First-principles data

rubidium indium bromide (RbInBr₆) (P1) by HSE06 => lowest optical-branch frequency at the BZ center (negative for an imaginary mode) 14.19 cm⁻¹
Pt2Au (P-3m1) by r2SCAN => phonon contribution to the basal-plane electrical resistivity at 300 K 10.24 μΩ cm, 300 K lattice-scattering resistivity along c 11.06 μΩ cm, e-ph coupling constant 0.471, electronic mean free path ℓ at 300 K 7.596 nm